Task: estimate the r²SCAN result for Ge–Se glass (41 at.% Ge and 59 at.% Se) (remark: a learned potential made the glass).
Answer: DC dielectric constant 13.565

Q: What does r²SCAN give for amorphous Al61Si30Hf9 oxynitride with 49% N (remark: a learned potential made the glass)?
A: The DC dielectric constant is 9.831.

Task: estimate the r²SCAN result for amorphous Y38Zn36Si26 oxide (remark: a learned potential made the glass).
Answer: DC dielectric constant 11.877

Q: What does r²SCAN give for Ge–Te–S glass (40 at.% Ge, 31 at.% Te and 29 at.% S) (remark: a learned potential made the glass)?
A: The DC dielectric constant is 17.912.

Task: estimate the r²SCAN result for ZrScHfAlOx glass (Zr:Sc:Hf:Al = 46:22:18:14) (remark: a learned potential made the glass).
Answer: DC dielectric constant 19.882

Task: estimate the r²SCAN result for indium tin tungsten oxide glass (Sn/(In+Sn+W) = 0.12, W/(In+Sn+W) = 0.1) (remark: a learned potential made the glass).
Answer: DC dielectric constant 17.977

Task: estimate the r²SCAN result for SiCaAlOx glass (Si:Ca:Al = 73:16:11) (remark: a learned potential made the glass).
Answer: DC dielectric constant 5.507

Task: estimate the r²SCAN result for InSnZnGaOx glass (In:Sn:Zn:Ga = 56:25:14:5) (remark: a learned potential made the glass).
Answer: DC dielectric constant 15.653

Q: What does r²SCAN give for LaHfOx glass (La:Hf = 53:47) (remark: a learned potential made the glass)?
A: The DC dielectric constant is 20.699.

Task: estimate the r²SCAN result for (In0.74Ga0.26)2O3 glass (remark: a learned potential made the glass).
Answer: DC dielectric constant 14.138

Task: estimate the r²SCAN result for Ge–As–Se glass (5 at.% Ge, 11 at.% As and 84 at.% Se) (remark: a learned potential made the glass).
Answer: DC dielectric constant 9.946

Q: What does r²SCAN give for AlSiYBOx glass (Al:Si:Y:B = 56:16:16:12) (remark: a learned potential made the glass)?
A: The DC dielectric constant is 9.244.

Task: estimate the r²SCAN result for SiMgBOx glass (Si:Mg:B = 69:19:12) (remark: a learned potential made the glass).
Answer: DC dielectric constant 4.696

Task: estimate the r²SCAN result for SiCaOx glass (Si:Ca = 57:43) (remark: a learned potential made the glass).
Answer: DC dielectric constant 7.328

Task: estimate the r²SCAN result for HfLaAlTaOx glass (Hf:La:Al:Ta = 48:23:22:7) (remark: a learned potential made the glass).
Answer: DC dielectric constant 19.474

Task: estimate the r²SCAN result for SiSrOx glass (Si:Sr = 69:31) (remark: a learned potential made the glass).
Answer: DC dielectric constant 6.853

Q: What does r²SCAN give for Si-La-O-N glass (cation ratio Si:La = 94:6, N/(N+O) = 0.48) (remark: a learned potential made the glass)?
A: The DC dielectric constant is 7.258.

Q: What does r²SCAN give for In-Sn-Zn-O glass (cation ratio In:Sn:Zn = 67:28:5) (remark: a learned potential made the glass)?
A: The DC dielectric constant is 16.657.

Q: What does r²SCAN give for amorphous Zr65Ga24Ti11 oxide (remark: a learned potential made the glass)?
A: The DC dielectric constant is 21.016.

Q: What does r²SCAN give for AlSiOx glass (Al:Si = 60:40) (remark: a learned potential made the glass)?
A: The DC dielectric constant is 6.395.

Task: estimate the r²SCAN result for TaLaOx glass (Ta:La = 53:47) (remark: a learned potential made the glass).
Answer: DC dielectric constant 21.526

Q: What does r²SCAN give for TaMgHfOx glass (Ta:Mg:Hf = 59:30:11) (remark: a learned potential made the glass)?
A: The DC dielectric constant is 17.245.

Task: estimate the r²SCAN result for silicon magnesium aluminum oxide glass (Mg/(Si+Mg+Al) = 0.11, Al/(Si+Mg+Al) = 0.08) (remark: a learned potential made the glass).
Answer: DC dielectric constant 4.382

Task: estimate the r²SCAN result for SiKOx glass (Si:K = 74:26) (remark: a learned potential made the glass).
Answer: DC dielectric constant 5.202

Q: What does r²SCAN give for amorphous Si86Ca8B6 oxynitride with 35% N (remark: a learned potential made the glass)?
A: The DC dielectric constant is 6.234.

Task: estimate the r²SCAN result for TiAlHfOx glass (Ti:Al:Hf = 39:37:24) (remark: a learned potential made the glass).
Answer: DC dielectric constant 17.000

Task: estimate the r²SCAN result for Si-B-O-N glass (cation ratio Si:B = 88:12, N/(N+O) = 0.8) (remark: a learned potential made the glass).
Answer: DC dielectric constant 7.807

Task: estimate the r²SCAN result for aluminum lanthanum oxide glass (La/(Al+La) = 0.34) (remark: a learned potential made the glass).
Answer: DC dielectric constant 15.141

Task: estimate the r²SCAN result for TaAlHfOx glass (Ta:Al:Hf = 59:22:19) (remark: a learned potential made the glass).
Answer: DC dielectric constant 15.012

Task: estimate the r²SCAN result for In-Sn-Zn-O glass (cation ratio In:Sn:Zn = 35:34:31) (remark: a learned potential made the glass).
Answer: DC dielectric constant 15.200

Task: estimate the r²SCAN result for Sn–Se glass (7 at.% Sn and 93 at.% Se) (remark: a learned potential made the glass).
Answer: DC dielectric constant 9.185

Task: estimate the r²SCAN result for AlZrTiOx glass (Al:Zr:Ti = 62:33:5) (remark: a learned potential made the glass).
Answer: DC dielectric constant 14.505